BaPd3F9 (C2221, no. 20) by DFT-r2SCAN => E_hull 85 meV per atom, crystal binding energy relative to isolated atoms 3.73 eV per atom, ρ 5.04 g/cm3
RbCdAlF6 (Imma) by DFT-r2SCAN => mean Bader charge on rubidium atoms 0.93 e, mean Bader charge on cadmium atoms 1.52 e, mean Bader charge on aluminum atoms 2.64 e, mean Bader charge on fluorine atoms -0.85 e